HSE06 hybrid DFT gives rhombohedral BaPb$_2$HfO$_6$ in R3, No. 146 an E$_{form}$ of -2.13 eV/atom.